Simulation summary

| Crystal | Case | Theory | Remark | Trap level Et(+2/0) referenced to EV of orthorhombic HfO₂ [eV] |
|---|---|---|---|---|
| O vacancy near the interface of orthorhombic HfO₂(100) on amorphous SiO₂ | 4.6 Å from interface 2 in a-SiO₂, coordinated by 2 Si | r2SCAN | one site in one model; not converged with the cell's size; the same calculation in HSE06 missed its lab check | 1.38 |